Computed values

- o-hafnium oxide [Pca2_1, no. 29], Mg_{Hf}-Si_{Hf} complex, charge -3, spin 1/2, about C1 symmetry, nucleus: Hf with 7 O at 2.08 to 2.21 Å, 3.3 Å from the atom with the most spin: HSE06 (remark: the electron may be partly the host's own; the isotropic part lacks core polarization) isotropic hyperfine coupling constant of ¹⁷⁷Hf 8.10 MHz, dipolar ¹⁷⁷Hf hyperfine coupling constant T (A∥ = a_iso + 2T) 0.63 MHz